Computed values

formula & case & theory & remark & result \\
\hline
β-phase Si3N4(0001) at coverages of 6.0 NH2 nm⁻² and 6.0 NH nm⁻² & reaction N-SiH2(NEt2)* + N2H4 → N-SiH2(NHNH2)* + HNEt2 (co-reactant's ligand exchange; following N-H* + SiH2(NEt2)2 → N-SiH2(NEt2)* + HNEt2; the grafted Si is bonded to one NH of the surface), simulation box cross-sectional area: 1.50 nm2 & RPBE//r²SCAN+rVV10 & r2SCAN+rVV10 missed its lab check on barriers & Ea (from the adsorbed state) 1.35 eV; energy of the activated complex with the isolated reactants taken as zero 1.50 eV; reverse barrier from the adsorbed products 1.48 eV; overall activation energy (maximum energy increase from any state to any later state, including desorption) 1.50 eV \\
α-cristobalite SiO2(101) with 4.9 F per nm² & ligand transfer F* + SnCl2 → Cl* + SnFCl, which hands Cl to a top Si atom (originally bonded to 3 O and 1 F), 1.63 nm² cell & rev-vdW-DF2//r²SCAN+rVV10 & r2SCAN+rVV10 missed its lab check on barriers; a lower path may exist & intrinsic activation energy (relative to the adsorbed reactant) 1.20 eV; relative energy of the transition state, with the separated reactants as zero 0.77 eV; reverse barrier from the adsorbed products 0.48 eV; overall energy barrier, desorption included (largest energy rise from any state to any later state) 1.20 eV \\